Calculated properties

| Compound | System | Theory | Remark | Result |
|---|---|---|---|---|
| amorphous HfO2 with 6.7 OH/nm² | reaction HfCl4 → HfCl3* + Cl* at a full inhibitor layer of butyl(dimethylamino)dimethylsilane (bound by SiMe2(nBu)(NMe2) + H* → SiC6H15* + C2H7N; 2.5 per nm²), less one molecule per cell,, 1.19 nm² cell | HSE06-D3(BJ)//r2SCAN+rVV10 | not checked against measurements; one patch of a glass that a learned potential made | reaction energy from the separated reactants to the adsorbed products -1.40 eV |
| clean copper (111) surface | reaction [C6H6N]* + AlCl3 → Cl* + [C6H6N]AlCl2 at a full inhibitor layer of aniline (bound by aniline → C6H6N* + ½ H2; 5.4 per nm²), less one molecule per cell,, 1.48 nm² cell | optB88-vdW//r2SCAN+rVV10 | not checked against measurements | reaction energy including product desorption, relative to the separated reactants -0.25 eV |
| Si(100) (2×1) reconstructed surface with every dimer atom capped by one H | reaction C4H10O3P* + H2 → BuPO3H2 + H* at a full inhibitor layer of butylphosphonic acid (bound by BuPO3H2 + H* → PC4H10O3* + H2; 5.1 per nm²), 1.18 nm² cell | optB88-vdW//r2SCAN+rVV10 | r2SCAN+rVV10 missed its lab check on layers' densities and losses | reaction energy including product desorption, relative to the separated reactants 1.76 eV |
| amorphous MoO3, OH coverage 4.1 nm⁻² (native MoOx model) | reaction Ru(EtCp)2 → C14H17Ru* + H* (by C-H scission; Ru(EtCp)2 = bis(ethylcyclopentadienyl)ruthenium) at a full inhibitor layer of pyridine (bound by pyridine → C5H4N* + H*; 2.0 per nm²), less one molecule per cell,, 1.46 nm² cell | HSE06-D3(BJ)//r2SCAN+rVV10 | not checked against measurements; one patch of a glass that a learned potential made | reaction energy from the separated reactants to the adsorbed products 0.93 eV |
| amorphous SiO2 with 4.1 OH per nm² | reaction C8H18O3P* + H2O → OctPO3H2 + OH* at a full inhibitor layer of octylphosphonic acid (bound by OctPO3H2 + OH* → PC8H18O3* + H2O; 4.1 per nm²), 1.45 nm² cell | optB88-vdW//r2SCAN+rVV10 | r2SCAN+rVV10 missed its lab check on layers' densities and losses; one patch of a glass that a learned potential made; the reference surface relaxed to a lower form; the slab has a lower form | reaction energy from the separated reactants to the adsorbed products -0.46 eV; reaction energy including product desorption, relative to the separated reactants 1.34 eV; energy cost of desorbing the volatile by-product 1.80 eV |
| TiN(111), with a full layer of NH in the places of the next N | reaction Ru(dmbd)(CO)3 → Ru(dmbd)(CO)2* + CO (Ru(dmbd)(CO)3 = tricarbonyl(2,3-dimethylbutadiene)ruthenium), 0.93 nm² cell | optB88-vdW//r2SCAN+rVV10 | not checked against measurements; a product has no bond to the surface, and might desorb | reaction energy from the separated reactants to the adsorbed products 0.53 eV; reaction energy including product desorption, relative to the separated reactants 0.80 eV; energy cost of desorbing the volatile by-product 0.28 eV |
| clean tungsten (110) surface | reaction MoCl5 → MoCl4* + Cl* at a full inhibitor layer of phenylphosphonic acid (bound by PhPO3H2 → PC6H6O3* + ½ H2; 2.0 per nm²), 1.48 nm² cell | rev-vdW-DF2//r2SCAN+rVV10 | not checked against measurements | reaction energy from the separated reactants to the adsorbed products -1.79 eV |
| a-Si3N4 with 4.3 NH2/nm² and 4.3 NH/nm² | reaction Ir(MeCp)(chd) → Ir(MeCp)* + chd (Ir(MeCp)(chd) = (1,3-cyclohexadiene)(methylcyclopentadienyl)iridium), 1.16 nm² cell | optB88-vdW//r2SCAN+rVV10 | not checked against measurements; its edge-sharing tetrahedra may be unusually reactive; one patch of a glass that a learned potential made; the slab has a lower form | reaction energy from the separated reactants to the adsorbed products 1.31 eV; reaction energy including product desorption, relative to the separated reactants 1.79 eV; energy cost of desorbing the volatile by-product 0.48 eV |